Computed values

beta-silicon nitride, silicon monovacancy complexed with a substitutional germanium impurity at the silicon site (V<sub>Si</sub>–Ge<sub>Si</sub>), charge -1, spin 1/2, about C1 symmetry, nucleus: N with 2 Si at 1.63 Å, 3.17 Å from the atom with the most spin | hybrid DFT (HSE06) | net p spin on the atom (in its PAW sphere): 0.018 electrons
amorphous InGaZnO4 of low density (5.53 g/cm³), Zn atom (bonded to 4 O; 3.29 Å from the defect) at an O vacancy holding two H (charge +2; as one H on metal and a hydroxyl; the missing O was bonded to 1 In, 1 Ga and 1 Zn; nearest metals Zn at 1.9 Å, In at 2.1 Å, Ga at 2.7 Å, Zn at 3.4 Å and Zn at 3.4 Å) | DFT (r2SCAN) (remark: not checked against measurements; a learned potential made the glass; without the cell's charged background, about 0.2 eV higher per unit of positive charge; with the core hole its sign may differ) | initial-state Zn 1s binding-energy shift (relative to its element's mean in the defect-free film): 0.13 eV | initial-state Zn 1s binding-energy shift (relative to the same atom without the defect): 0.05 eV
the gas-phase ion-pair formation e⁻ + YCl3(NCMe) → YCl3⁻ + MeCN⁺ + e⁻, NCMe: acetonitrile | ωB97M-V//ωB97X-D3(BJ) (remark: not checked against measurements) | thermochemical threshold energy at 0 K: 11.75 eV
ligand exchange reaction [Sr(H<sub>2</sub>O)<sub>9</sub>]²⁺ + NH<sub>3</sub> → [Sr(NH<sub>3</sub>)(H<sub>2</sub>O)<sub>8</sub>]²⁺ + H<sub>2</sub>O in water | ωB97M-V/SMD//B3LYP-D4 with 12 explicit outer waters (remark: this method missed its lab check; the method's mean absolute error on like measurements is 1.8 log units) | log10 of the binding constant at 25 °C: 0.9 | standard Gibbs energy of reaction at 25 °C: -5.3 kJ/mol
amorphous InGaZnO_x (In/Ga/Zn molar ratio 5/1/6), O atom (of a hydroxyl; neighbours Zn at 2.02 Å (which has 4 O), In at 2.13 Å (5 O), In at 2.52 Å (6 O); H at 1.014 Å; 1.01 Å from the defect) at interstitial H (charge +1; as a hydroxyl; nearest metals Zn at 2.5 Å, In at 2.5 Å, Ga at 2.6 Å, Zn at 2.7 Å and Zn at 3.0 Å) | r2SCAN ΔSCF (remark: a learned potential made the glass; includes a lasting rearrangement of the glass; without the cell's charged background, about 0.2 eV higher per unit of positive charge) | core-level O 1s binding-energy shift (relative to its element's mean in the defect-free film): 1.16 eV
wurtzite aluminum nitride, boron at an interstitial site (B<sub>i</sub>) | DD-RSH-CAM (remark: a lower state may be missing; a charge may not be stable; this method missed its lab check) | transition level above valence band (+3/+2): 3.00 eV | transition level below conduction band (+3/+2): 3.40 eV | transition level above valence band (+2/+1): 3.12 eV | transition level below conduction band (+2/+1): 3.28 eV
the reaction AlH3* → AlH2* + H* on Cu(111) | optB88-vdW//rev-vdW-DF2 (remark: the same calculation in rev-vdW-DF2 missed its lab check) | activation barrier from the adsorbed reactant: 0.08 eV | energy of the transition state relative to the gas-phase reactant: -1.61 eV
zirconium triiodide (P6<sub>3</sub>/mcm) | rev-vdW-DF2 (remark: not checked against measurements; has imaginary modes) | harmonic free energy of formation at 200 °C (from solid Zr and I2 gas at 1 bar): -0.966 eV/atom | harmonic free energy of formation at 300 °C (from solid Zr and I2 gas at 1 bar): -0.908 eV/atom | harmonic free energy of formation at 400 °C (from solid Zr and I2 gas at 1 bar): -0.850 eV/atom
gas-phase dissociative ionization e⁻ + TaEtCl4 → TaCl4 + C2H5⁺ + 2 e⁻ | B2GP-PLYP-D3(BJ)//ωB97X-D3(BJ) (remark: not checked against measurements) | thermochemical threshold energy at 0 K: 10.41 eV
amorphous oxide of Ga and Zn in the atomic ratio 1:5, Zn atom (bonded to 4 O; 3.52 Å from the defect) at an O vacancy holding one H (charge -1; as H on metal; the missing O was bonded to 1 Ga and 3 Zn; nearest metals Zn at 1.4 Å, Zn at 1.9 Å, Zn at 2.0 Å, Ga at 2.3 Å and Zn at 3.3 Å) | LAK on r2SCAN geometries (remark: such values missed their lab check; a learned potential made the glass; it may ionize in a larger cell; metals trap two of the electrons, and in HSE06 such forms are almost never as stable as charge +1) | quadrupole coupling C_Q of ⁶⁷Zn: 12.2 MHz
rutile tin dioxide (P4<sub>2</sub>/mnm), oxygen monovacancy complexed with a substitutional nitrogen impurity at the oxygen site (V<sub>O</sub>–N<sub>O</sub>), charge +2, spin 1/2, about C2v symmetry, nucleus: O with 3 Sn at 2.06 to 2.08 Å, 2.99 Å from the atom with the most spin, mean of 4 alike | r2SCAN on HSE06 geometries (remark: in a test radical the isotropic part was over 25% off the all-electron value) | isotropic ¹⁷O hyperfine coupling a: -0.34 MHz | axial ¹⁷O hyperfine coupling b (A∥ = a + 2b): -1.65 MHz
freestanding (001)-oriented Hf<sub>0.5</sub>Zr<sub>0.5</sub>O<sub>2</sub> thin film 6 cation layers thick, cut from the ferroelectric orthorhombic Pca2_1 phase, polar axis c, Hf and Zr in alternate planes, at +1.5% biaxial strain, with 1 × (OH⁻ added on the positive face and H⁺ added on the negative face) per 27 Å² cell | r2SCAN+rVV10 (remark: not checked against measurements; sensitive to the arrangement of H; the k-mesh can miss a band edge) | ionisation energy (polarization's positive face): 6.66 eV | ionisation energy (polarization's negative face): 6.31 eV | electron affinity (polarization's positive face): 2.63 eV | electron affinity (polarization's negative face): 2.28 eV | computed band gap (counting any surface states): 4.03 eV
amorphous InGaZnO_x (In/Ga/Zn molar ratio 10/1/1), O atom (bonded to 3 In and 1 Zn at 2.13 to 2.25 Å), defect-free, melt-quenched sample 1 | r2SCAN with semicore states (remark: such values missed their lab check; a learned potential made the glass) | quadrupole coupling C_Q of ¹⁷O: 1.99 MHz
the aqueous equilibrium [Pd(NH3)(H2O)3]²⁺ ⇌ [Pd(NH3)(OH)(H2O)2]⁺ + H⁺ | ωB97M-V/C-PCM//B3LYP-D4 with no outer waters and a literature proton hydration energy (remark: the same calculation in ωB97M-V/SMD missed its lab check) | pKa at 25 °C: -3.7
bare anatase TiO2(101), recoil ejection of O from the surface, kick along the outward normal to the O atom, which has 3 O-Ti bonds to the surface and lies 0.64 Å below the highest atom, 1.16 nm² cell at 0 K | r2SCAN molecular dynamics (remark: not checked against measurements; from the kinematics of one elastic head-on hit from behind, so not a sputtering threshold) | minimum He ion energy to give the threshold recoil: 15.3 eV | minimum Ne ion energy to give the threshold recoil: 9.96 eV | minimum Ar ion energy to give the threshold recoil: 12.0 eV | minimum Kr ion energy to give the threshold recoil: 18.3 eV | minimum Xe ion energy to give the threshold recoil: 25.4 eV | minimum electron energy to give the threshold recoil: 67.2 keV
gas-phase dissociative ionization e⁻ + Me2O → OCH3 + CH3⁺ + 2 e⁻, parent molecule: dimethyl ether | B2GP-PLYP-D3(BJ)//ωB97X-D3(BJ) (remark: this method's mean absolute error is over its lab check's limit) | thermochemical threshold energy at 0 K: 13.22 eV